First-principles data

Crystal; Symmetry; Case; Functional; Heat of formation [eV atom⁻¹]
lanthanum vanadium tungsten nitride La2VWN4; P4/mmm; superlattice with 1/1 periodicity; PBEsol; -1.23
intermetallic YZn2Ga2; P4/nmm; -; PET-MAD-S 1.6 (machine-learned potential); -0.51